With DFT (PBEsol), we obtain for ZnSrBa₂S₄ (P2/m, monoclinic) (remark: without LO-TO splitting) a highest-frequency Γ mode without LO–TO splitting of 271 cm⁻¹. Calculations on Ag₃Au₂ (Immm, orthorhombic) with EAM (force field) (remark: without LO-TO splitting) yield a highest-frequency Γ mode without LO–TO splitting of 158 cm⁻¹. Calculations on Mg2LaZn2 (I4/mmm) (-3% biaxial strain in the (110) plane) with SevenNet-l3i5 (machine-learned potential) (remark: without LO-TO splitting) yield a highest-frequency Γ mode without LO–TO splitting of 262 cm⁻¹. With DFT (PBEsol), we obtain for Mn3Fe2 (P4/mmm) (remark: without LO-TO splitting) a highest-frequency Γ mode without LO–TO splitting of 291 cm⁻¹.